DFT results

formula  space group  case  method  atomic volume [A^3/atom]
AlInB8P6Sb4  Pm  +1% uniaxial strain along [010]  HSE  16.3
rhombohedral barium hexafluoronickelate(IV)  #166  +3% biaxial strain parallel to (0001)  GGA-PBEsol  14.0
tetragonal lithium cadmium gallium sulfide (LiCd2GaS4)  #121  -  vdW-DF-C09  22.7
BaSrTe2O8  P-3m1  -  GGA-PBEsol  20.3
tetragonal Fe-Co-Ni compound FeCo4Ni4  #139  -  EAM (force field)  11.1
rhombohedral Sc-Pd-Pt-Ga compound Sc4PdPt2Ga  #166  uniaxially strained by -1.5% along [0001]  r²SCAN  17.9
orthorhombic Ag2MgCl2Br2  #65  -  GGA-PBEsol  23.6
cubic Pd-Au-Tl compound Pd2AuTl  #225  -  r²SCAN  17.4